Crystal  Space group  Case  Theory  Result
Sc9Al3N2  P-3m1  Cd substituting for Al (site 2 of 2), 1 in 6  AM05  N(E) within ~0.4 eV of EF 0.748 states/eV per atom
LaIr3Ni2  P6/mmm  Pd substituting for Ni, 1 in 12  r²SCAN+rVV10  N(E) within ~0.4 eV of EF 0.845 states/eV per atom
GaHf3N2  P6_3/mmc  substitutional C on the N site, 1 in 16  r2SCAN meta-GGA  N(E) within ~0.4 eV of EF 0.361 states/eV per atom
Pd12W  Im-3  -  HSE06 hybrid DFT  N(E) within ~0.4 eV of EF 0.689 states/eV per atom
Au4Y3Si4  Immm  neutral Si on the Au site (4-fold site), 33-atom cell  BEEF-vdW  N(E) within ~0.4 eV of EF 0.353 states/eV per atom
Hf6C  P-31m  substitutional B on the C site, 1 in 4  DFT (PBEsol)  N(E) within ~0.4 eV of EF 0.887 states/eV per atom
NiZrSi  Pnma  neutral interstitial P atom, 24-atom cell  r²SCAN+SOC  N(E) within ~0.4 eV of EF 0.461 states/eV per atom
Co3Ru2  P3m1  substitutional Pd on the Co site (site 4 of 6), 5.56% Pd  DFT (PBEsol)  N(E) within ~0.4 eV of EF 1.042 states/eV per atom; electron spin polarization in an energy window around EF -19.61 %; total magnetization of the cell 24.78 μB; maximum site-projected spin moment 1.741 μB
La4GeAs2  I-42d  -  r2SCAN meta-GGA  N(E) within ~0.4 eV of EF 0.805 states/eV per atom
BaSr4InAl5  P-6m2  Ga substituting for Al (3-fold site), 1 in 20  DFT (PBEsol)  N(E) within ~0.4 eV of EF 0.595 states/eV per atom
HfZrTaTe6  Cm  -  SCAN+rVV10  N(E) within ~0.4 eV of EF 0.434 states/eV per atom
cubic Laves phase Os2Th  -  substitutional Pt on the Os site, 1 in 16  HSE06 hybrid DFT  N(E) within ~0.4 eV of EF 0.667 states/eV per atom
CuIr4La2As3  P-4m2  neutral interstitial As, 30-atom cell  DFT (PBEsol)  N(E) within ~0.4 eV of EF 0.521 states/eV per atom
PtIrScMg  P4mm  substitutional Cd on the Mg site, 1 in 8  rev-vdW-DF2  N(E) within ~0.4 eV of EF 0.275 states/eV per atom
Ir3Ru3W2  P-6m2  substitutional Ta on the W site (site 1 of 2), 1 in 6  HISS  N(E) within ~0.4 eV of EF 0.287 states/eV per atom
V2NbTa3C6  P4mm  -  r²SCAN-L  N(E) within ~0.4 eV of EF 0.468 states/eV per atom
Hf4TaC5  R-3m  neutral C vacancy (site 1 of 3), 30-atom cell  optB88-vdW  N(E) within ~0.4 eV of EF 0.226 states/eV per atom
Au  Fm-3m  -  HSE06 hybrid DFT  N(E) within ~0.4 eV of EF 0.244 states/eV per atom
LaPd2Ge  Pnma  Cu substituting for Pd, 1 in 16  rev-vdW-DF2  N(E) within ~0.4 eV of EF 0.433 states/eV per atom
L12 SnNi3  -  substitutional Ga on the Ni site, 1 in 24  r2SCAN meta-GGA  N(E) within ~0.4 eV of EF 0.536 states/eV per atom
NiCu3Te4  P-43m  -  TM  N(E) within ~0.4 eV of EF 0.691 states/eV per atom
Au2Cu2Pd  C2/m  -  r2SCAN meta-GGA  N(E) within ~0.4 eV of EF 0.310 states/eV per atom
Cu5Pt6  P1  substitutional Zn on the Cu site (site 4 of 5), 1 in 15  r2SCAN meta-GGA  N(E) within ~0.4 eV of EF 0.658 states/eV per atom
Au2Nb  P6/mmm  substitutional Mn on the Nb site, 1 in 9  HSE06 hybrid DFT  N(E) within ~0.4 eV of EF 0.295 states/eV per atom; electron spin polarization in an energy window around EF 7.44 %; maximum site-projected spin moment 4.541 μB
SnTa3  Pm-3n  -  HSE06 hybrid DFT  N(E) within ~0.4 eV of EF 0.737 states/eV per atom
SnAu5  R32  substitutional Rh on the Sn site, 25% Rh  r²SCAN+SOC  N(E) within ~0.4 eV of EF 0.376 states/eV per atom
PtPdLa2PAsO2  Pmm2  -  MS-B86bl  N(E) within ~0.4 eV of EF 0.388 states/eV per atom
VMo2TaS8  Pmm2  In substituting for Mo (site 2 of 2), 1 in 4  r2SCAN meta-GGA  N(E) within ~0.4 eV of EF 0.457 states/eV per atom
Sn3Si8C3  Cm  -  HSE06 hybrid DFT  N(E) within ~0.4 eV of EF 0.137 states/eV per atom
BiHgAs  P3m1  neutral Hg-site vacancy, 27-atom cell  rVV10  N(E) within ~0.4 eV of EF 0.263 states/eV per atom
Al4IrCaSi2  P4/mmm  substitutional Mg on the Ca site, 1 in 4  r²SCAN+SOC  N(E) within ~0.4 eV of EF 0.199 states/eV per atom
WTiP2  P-3m1  substitutional Mo on the W site, 1 in 9  DFT (PBEsol)  N(E) within ~0.4 eV of EF 0.447 states/eV per atom